DFT results

[r2SCAN] La4Si2Sb (I-42d): bulk elastic modulus = 53 GPa
[r2SCAN] CaLa2BiO6 (R3): bulk elastic modulus = 96 GPa
[r2SCAN] Ta7Ru6B8 (P6/m): bulk elastic modulus = 310 GPa
[r2SCAN] Ba2RhGa3 (P63/mmc): bulk elastic modulus = 43 GPa